DFT results

crystal & symmetry & case & method & result \\
\hline
zinc-blende indium monophosphide & F-43m & under +3.6% shear between [110] and [001] & WC & energy difference ΔE with respect to the unstrained lattice 4.460 meV atom⁻¹; shear stress τ 1.568 GPa \\
rutile tin(IV) oxide & - & under +3.6% shear between [001] and [110] & PET-MAD-S 1.6+D3(BJ) (machine-learned potential) & energy difference ΔE with respect to the unstrained lattice 4.684 meV atom⁻¹; shear stress τ 3.523 GPa \\
B2PSb & R3m & +1.5% uniaxial strain along [0001] & r2SCAN & energy difference ΔE with respect to the unstrained lattice 3.192 meV atom⁻¹; σ_uniaxial (tensile > 0) 4.626 GPa \\
TaAs (tantalum monoarsenide) & I4_1md & uniaxial strain ∥ [001]: +1% & HISS & energy difference ΔE with respect to the unstrained lattice 1.254 meV atom⁻¹; σ_uniaxial (tensile > 0) 2.365 GPa \\
CuBC4N4 (copper(I) tetracyanoborate) & P-43m & +2.4% biaxial strain parallel to (111) & PBEsol & energy difference ΔE with respect to the unstrained lattice 3.579 meV atom⁻¹; mean in-plane normal stress in the tension-positive convention 1.674 GPa \\
NbO7Sr2Ta & Cm & -4.5% biaxial strain in (001), no Poisson relaxation & SevenNet-l3i5 (machine-learned potential) & energy difference ΔE with respect to the unstrained lattice 46.16 meV atom⁻¹; mean in-plane normal stress in the tension-positive convention -10.12 GPa \\
wurtzite AlN & P63mc & -1.2% biaxial strain in the (10-10) plane & MEAM (force field) & energy difference ΔE with respect to the unstrained lattice 2.738 meV atom⁻¹; mean in-plane normal stress in the tension-positive convention -3.283 GPa \\
SnGeO2 & P4mm & -4.5% biaxial strain in the (001) plane & r²SCAN+rVV10 & energy difference ΔE with respect to the unstrained lattice 48.75 meV atom⁻¹; mean in-plane normal stress in the tension-positive convention -12.12 GPa \\